Cl-terminated m-HfO2(-111) (9.2 Cl nm⁻²), ligand transfer Cl* + H(Me2amd) → Me2amd* + HCl (Me2amd = N,N'-dimethylacetamidinate), which hands Me2amd to a top Hf atom (originally bonded to 4 O and 3 Cl), in-plane supercell area: 1.31 nm2 / r²SCAN+rVV10 (remark: a far lower form of the product probably exists; a surface atom is also pulled from its site; includes the strain of a crowded layer; the product has a lower form) / zero-point energy correction to the reaction energy, from separated reactants to separated products: -0.11 eV
gaseous IrO, name: iridium monoxide / binary-encounter-Bethe (BEB) theory on G0W0 levels//ωB97X-D3(BJ) (remark: not checked against measurements; a ground state's spin is unsure) / total electron impact ionisation cross-section at 10 eV: 0.281 Å² / total electron impact ionisation cross-section at 12 eV: 1.08 Å² / total electron impact ionisation cross-section at 15 eV: 2.37 Å² / total electron impact ionisation cross-section at 20 eV: 4.34 Å² / total electron impact ionisation cross-section at 30 eV: 6.69 Å² / total electron impact ionisation cross-section at 50 eV: 8.46 Å²
the reaction AlH(CH3)F* → Al(CH3)F* + H* on Al/Ru-terminated RuAl(110) / optB88-vdW//rev-vdW-DF2 (remark: the same calculation in rev-vdW-DF2 missed its lab check; the top lies below the separated reactants or products) / reaction barrier measured from the adsorbed reactant: 0.11 eV / transition-state energy relative to the gas-phase reactant: -2.61 eV
β-phase Si3N4 (0001) surface with areal densities of 6.0 NH2/nm² and 6.0 NH/nm², band of the Si-N stretch of NH bonded to Hf and Si (one mode per cell) at the reacting site after the step N-H* + Hf(NEtMe)4 → N-Hf(NEtMe)3* + HNEtMe, slab model with a cell area of 1.5 nm² / PBEsol (remark: the product may have lower forms) / average bond length for the stretching mode: 1.715 angstrom
[Zr(C3H2O4)(OH)(H2O)4]⁺(aq), distorted pentagonal bipyramidal, singlet, ligand bound by 2 carboxyl O; ligand, in any protonation state: malonate / B3LYP-D4/C-PCM with no outer waters / r(Zr–O_carboxyl): 2.108 angstrom / Zr–OH distance: 1.926 angstrom / shortest Zr–OH2 bond length: 2.271 angstrom / greatest zirconium–oxygen bond length to an aqua ligand: 2.334 angstrom
In–O bond cleavage in InF2(H2O)-OIn(OH)2(H2O) (a cluster model of In2O3) by HF together with H3O⁺ in aqueous solution, explicit solvation by 3 extra waters, 1 molar etchant in preassociated form, bond from metal to entering group formed first / PBE0-D3(BJ)/SMD//B3LYP-D4 (remark: this method missed its lab check; the metal has fewer neighbors than in many solids, so may react far more easily than its film; the metal may hold too few waters; ωB97M-V's barriers on metals are below measured ones; forms with a further bridge, which can be much lower, were left out) / Gibbs energy of activation at 25 °C taken as the largest increase from the reactants or any preceding minimum: 53.5 kJ mol⁻¹ / log10 of the per-bond transition state theory rate in s⁻¹ at 25 °C with 1 M preformed etchant complex: 3.4
H/Si0.5Ge0.5(100)-(2×1) (1 H per dimer atom) + HCl (2.4 nm⁻²), recoil ejection of H from the surface, H bonded to 1 surface Ge atom and 1.84 Å lower than the highest atom, initial velocity along the outward normal, 1.22 nm² supercell, T = 0 K / r²SCAN molecular dynamics (remark: not checked against measurements; from the kinematics of one elastic head-on hit from behind, so not a sputtering threshold) / He ion energy required to give the threshold recoil in a head-on elastic collision: 5.03 eV / Ne ion energy required to give the threshold recoil in a head-on elastic collision: 17.9 eV / Ar ion energy required to give the threshold recoil in a head-on elastic collision: 33.7 eV / Kr ion energy required to give the threshold recoil in a head-on elastic collision: 68.9 eV / Xe ion energy required to give the threshold recoil in a head-on elastic collision: 107 eV / threshold electron energy for knock-on ejection: 1.49 keV
amorphous In-Ga-Zn-O (In:Ga:Zn = 4:1:1), In atom (neighbours O at 2.07, 2.11, 2.22, 2.22, 2.26 and 2.30 Å; nearest metal Ga at 3.06 Å; 2.69 Å from the defect) at interstitial H (charge +1; as a hydroxyl; nearest metals In at 2.4 Å, In at 2.6 Å, In at 2.7 Å, Ga at 2.8 Å and Ga at 2.8 Å) / HSE06 ΔSCF on r²SCAN geometries (remark: not checked against measurements; a learned potential made the glass; includes a lasting rearrangement of the glass; without the cell's charged background, about 0.2 eV higher per unit of positive charge) / In 3d core-level shift (CLS) from the mean In binding energy in the pristine film: 0.24 eV
dissociation of adsorbed Si2H6 to adsorbed SiH3SiH2 and H on Ru(0001) with 2.5 preadsorbed acetylacetonate ligands per nm², 1.59 nm² cell, acac: acetylacetonate / RPBE//rev-vdW-DF2 (remark: not checked against measurements; an adsorbate has partly split; an adsorbed state may be short-lived; it may split as it lands) / energy change of the surface reaction, each species adsorbed on its own: -0.52 eV
intermediate in the aqueous cleavage of the Ge-O bond of GeH3-OH by OH⁻, 3 further explicit waters, etchant at 1 mol/L, associative path; at this point: adduct / ωB97M-V/SMD//B3LYP-D4 / Ge-O WBO (bond to leaving group): 0.44 / IAO charge on the central Ge atom: 0.79 e / IAO partial charge of the leaving oxygen atom: -0.93 e
acid–base equilibrium [Bi(C2H8N2)(H2O)5]³⁺ ⇌ H⁺ + [Bi(C2H8N2)(OH)(H2O)4]²⁺ in aqueous medium, ligand, in any protonation state: ethylenediamine / ωB97M-V/C-PCM//B3LYP-D4 with no outer waters and a literature proton hydration energy (remark: the same calculation in ωB97M-V/SMD missed its lab check) / acid dissociation exponent at 25 °C: -9.0
the reaction CH3C(O)CHC(CH2)O* → CH2C(O)CHC(CH2)O* + H* on Sc/Si-terminated ScSi(010) (axes c < a < b) / optB88-vdW//rev-vdW-DF2 (remark: not checked against measurements) / energy change of the surface reaction, each species adsorbed on its own: -0.13 eV
the gas-phase oxidative addition Rh(CH2CHCH2)(CO)2 + HBr → RhH(CH2CHCH2)Br(CO)2 / ωB97X-D3(BJ) (remark: the path may end in a higher isomer of the product) / Rh Hirshfeld charge (product): 0.31 e
GaSb(110) surface without adsorbates, reaction Te (adatom) + Sb (top layer) → Te (top layer) + Sb (adatom) (an adatom's exchange into the top layer), 1.58 nm² simulation cell / HSE06-D3(BJ)//r²SCAN+rVV10 (remark: not checked against measurements) / energy barrier: 0.67 eV / barrier for the reverse reaction: 0.94 eV
substitutional Mg on Ru sites at the RuAl(110)/TiN(111) interface (Ti-terminated TiN), 1 solute per 1.64 nm², 13:21 surface unit cell match, twist angle 11.3°, TiN strain 1.7% and -1.2% / RPBE (remark: the same calculation in r2SCAN missed its lab check; an idealized interface, with no sites tried inside the TiN; the conductor would break within itself first) / change in ideal work of separation per segregant atom, Rice-Wang thermodynamic model, segregant on the RuAl fracture surface (negative if embrittling): -1.37 eV
AlHCl2 adsorbed on Al-terminated D023-ZrAl3(110) / rev-vdW-DF2 / change in zero-point energy upon adsorption: 0.02 eV / net Bader charge of the adsorbate: -1.27 e / adsorption-induced work function shift Δφ for a surface area of 1.47 nm² per adsorbate: 0.27 eV / largest harmonic frequency of the adsorbed species: 1305 cm^-1
hydroxyl-terminated hexagonal La2O3(0001) with a surface OH density of 10.0 nm⁻², reaction O-AlEt2* + H2O → O-AlEt(OH)* + C2H6 (co-reactant's ligand exchange; following O-H* + AlEt3 → O-AlEt2* + C2H6; the grafted Al is bonded to one O and one OH of the surface), 1.20 nm² simulation cell / r²SCAN+rVV10 (remark: the saddle covers only a later part of the step) / lower bound on the imaginary frequency of the transition state: 161 cm^-1
amorphous La2Si2O7 network, one Kr atom, at one cell's bottleneck, in a ring of 5 La, 1 Si and 6 O atoms, centred 1.79 Å from the nearest atom of the undisturbed glass, closest contact Kr to O 2.61 Å / r²SCAN on r²SCAN+rVV10 geometries (remark: not checked against measurements; a learned potential made the glass; bonds of the glass change; the energy may include a settling of the glass; a lower path may be missing) / permeation energy barrier ΔE_perm (top of the easiest pathway through the glass, with the free gas as zero): 4.10 eV / diffusion barrier (highest point on the lowest-barrier path through the glass, relative to the lowest-energy site): 3.36 eV
hydroxylated α-Al2O3(0001) surface (15.3 bridging OH nm⁻²), reaction O-H* + (O)2HfCl2* → (O)3HfCl* + HCl (later ligand exchange; following O-H* + HfCl4 → O-HfCl3* + HCl and then O-H* + O-HfCl3* → (O)2HfCl2* + HCl; the grafted Hf is bonded to two O and one OH of the surface), 1.37 nm² simulation cell / rev-vdW-DF2//r²SCAN+rVV10 (remark: not checked against measurements) / E_rxn to the isolated products, best site sampled: 1.39 eV
the product complex of the gas-phase ligand exchange Ti(CH3)Cl3 + AlI3 → Ti(CH3)Cl2I + AlClI2, singlet / PW6B95-D3(BJ)//ωB97X-D3(BJ) (remark: not checked against measurements) / relative enthalpy at 298 K (vs. separated reactants): -68.5 kJ mol⁻¹
pristine CoSi2(111) terminated by a complete Si–Co–Si triple layer, Hf atom (bonded to 3 N and C, and to 3 Co and Si of the surface) of intact adsorbed HfCp(NMe2)3, θ = 0.91 nm⁻² / RPBE ΔSCF on r²SCAN+rVV10 geometries (remark: not checked against measurements; partly dissociated, with a bond stretched by over 18%; less sure for a transition metal in a compound) / core-level Hf 4f7/2 binding-energy shift (relative to Hf bonded to 3 N and 5 C in gaseous HfCp(NMe2)3, after adding the adsorbate-free surface's work function): 0.63 eV
HfZrO4 (Pc), Sr on Hf's site next to W on Hf's site, polar orthorhombic phase, Hf and Zr in alternate (001) planes, charge -2, spin 1, about C1 symmetry, nucleus: Zr with 7 O at 2.04 to 2.25 Å, 3.43 Å from the atom with the most spin / PBEsol on HSE06 geometries (remark: hardly checked against measurements for such a metal; the isotropic part is numerically unsure by about 3 MHz; the isotropic part lacks core polarization) / isotropic ⁹¹Zr HFCC: -6.71 MHz
OH- and H-passivated Si(100)-2×1 (one of each per dimer, OH lining one side of the row and H the other), Ga atom (in C2H6Ga; bonded to 2 C, and to 2 O of the surface) of the adsorbed product of the step O-H* + GaMe3 → O-GaMe2* + CH4, θ = 0.85 nm⁻² / PBEsol ΔSCF on r²SCAN+rVV10 geometries (remark: its lab check passed, but had no case like this; the surface is metastable, as it has a lower form; its calibration, in a metal, may not carry over; the product may have lower forms) / Ga 2p3/2 binding energy (referenced to the vacuum level of the adsorbate-free surface, calibrated to one measured line): 1121.71 eV
molybdenum (100) (clean starting surface, added chlorine coverage 5.1 nm⁻²), recoil ejection of MoCl from the surface, kick along the outward normal to the group MoCl as a whole with ligands that it shared with its neighbours, which has 9 Mo-Mo and 1 Cl-Mo bonds to the surface and whose Mo lies 2.12 Å below the highest atom, 0.79 nm² cell at 0 K / RPBE on r²SCAN geometries (remark: the same calculation in r2SCAN missed its lab check on differences between elements' cohesive energies) / frozen-geometry removal energy E_rem of neutral MoCl: 6.84 eV
interstitial C near the interface of Al2O3 on 4H-SiC(0001), 4.0 Å into the amorphous Al2O3 from interface 2, the C face, (000-1), of 4H-SiC against Al2O3, bonded to 1 Al + 2 O at charge +2, bonded to 5 Al at charge -4 / HISS (remark: one site in one model; includes a wider rearrangement of the stack; the defect moves or rebonds away from this site; not converged with the cell's size; its depth differs with its charge; the same calculation in HSE06 missed its lab check) / effective correlation energy U_eff at charge state -3: 0.82 eV
interstitial Re in amorphous W2N, relaxed from the largest voids, site-averaged / RPBE on r²SCAN geometries (remark: the same calculation in r2SCAN missed its lab check; a learned potential made the glass; an estimate, as the glass settled further at some sites; the glass settled further at some sites; single hops understate the barrier to diffusion) / E_sol at the TS of the minimum-barrier hop (vs. bulk Re): 2.82 eV
Nb substituting for W in amorphous W39Si23N38, avg. over sites / r2SCAN (remark: not checked against measurements; a learned potential made the glass; sites were chosen for an easy hop of the host's atom) / binding energy to a neighboring W vacancy (positive = attractive): -0.15 eV / migration barrier into a neighboring W vacancy: 1.33 eV / ΔQ relative to W self-diffusion (ΔEm − Eb, vacancy mechanism, Eb > 0 for attraction): -0.02 eV
fragmentation of surface-bound Rh(cyclo[C(CHCH3)CHCHCHCH])(cod) into Rh(cod) and cyclo[C(CHCH3)CHCHCHCH] adsorbates on rhodium (211), cod: 1,5-cyclooctadiene / harmonic transition-state theory on RPBE//rev-vdW-DF2 / log10 of the backward rate constant in site⁻¹ s⁻¹ at 300 °C and unit coverages: -0.7
amorphous In-Ga-Zn-O (In:Ga:Zn = 1:2:1), Ga atom (bonded to 4 O at 1.81 to 1.89 Å), defect-free quenched configuration #6 / r2SCAN (remark: such values missed their lab check; a learned potential made the glass) / ⁷¹Ga QCC (C_Q): 14.4 MHz / quadrupole asymmetry parameter η: 0.41
non-crystalline In-Ga oxide of metal composition In:Ga = 2:1, In atom (with a share of the trapped electrons; neighbours O at 2.18, 2.23, 2.24, 2.29 and 2.47 Å; nearest metal In at 2.87 Å; 3.51 Å from the defect) at interstitial H (charge -1; as a hydroxyl; nearest metals Ga at 2.4 Å, In at 2.5 Å, In at 2.7 Å, In at 2.7 Å and In at 2.8 Å) / HSE06 ΔSCF on r²SCAN geometries (remark: not checked against measurements; a learned potential made the glass; metals trap two of the electrons, and in HSE06 such forms are almost never as stable as charge +1; without the cell's charged background, about 0.2 eV higher per unit of positive charge) / In 3d core-level shift (CLS) from the mean In binding energy in the pristine film: -0.24 eV
interstitial H in amorphous In-Sn-Zn oxide (In:Sn:Zn = 1:1:1), mean over samples, Fermi level at the conduction band minimum, against ½H2 / r2SCAN (remark: a learned potential made the glass; the activation energy is too high, to judge by measurements on In-Ga-Zn oxides) / formation plus migration energy for long-range diffusion, from the lowest-energy site, charge state +1: -0.23 eV
threefold As with two Ga and one As neighbour, carrying a dangling bond, near the interface of Al2O3 on As-terminated GaAs(001), 1.6 Å into the GaAs from interface 2, the lower As-terminated (001) face of GaAs against Al2O3, total charge +1, reaction: As-H + H on an anion → bare As + H2 / HISS (remark: one path at one site in one model; the bonds that change differ from those named; an end point may not be fully relaxed; more than one step, with one saddle converged; not checked against measurements) / activation barrier in the forward direction: 0.92 eV